DFT results

When the CdHg2Te3(110) surface [F222, No. 22] (9.0 Å film) is calculated with LDA, the work function is 4.56 eV.

When the ScPt2Zn2Ga2(0001) surface [R-3m, No. 166] (20.7 Å film) is calculated with r²SCAN+SOC, the work function is 4.10 eV.

When the PdZn5(010) surface [Cmmm, No. 65] (5.8 Å film) is calculated with N12, the work function is 3.97 eV.

We ran vdW-DF3-opt2 on the LaYFe2CGe2(010) surface [Cm, No. 8] (4.0 Å film) and found that its work function is 3.95 eV.

When the (10-10) surface of CaCuBi [P63mc] (8.0 Å film) is calculated with PBEsol, the work function is 4.04 eV.

We ran r²SCAN+SOC on the Zr5S2(001) surface [C2/c, No. 15] (9.6 Å film) and found that its work function is 3.47 eV.

We ran HSE12s on the (101) surface of Ni8Sb [I4/mmm] (12.9 Å film) (remark: doubtful) and found that its work function is 4.07 eV.

When a (001)-oriented slab of ScPdIn2 (about 11 Å thick (on the ordered crystal's own axes), with Al for the outermost In) is calculated with HSE06, the work function is 4.09 eV.

We ran r2SCAN on the GdHg(110) surface [Pm-3m, No. 221] (13.1 Å film) and found that its work function is 3.44 eV.

We ran HSE06 on a (100)-oriented slab of Ta2WTiC4 (about 9 Å thick) and found that its work function is 3.62 eV.

We ran PBEsol on the (110) surface of Sr2InSn [Fm-3m] (8.5 Å film) and found that its work function is 3.28 eV.

We ran HSE12 on the VSn2(0001) surface [P6_222, No. 180] (4.9 Å film) (remark: doubtful) and found that its work function is 4.20 eV.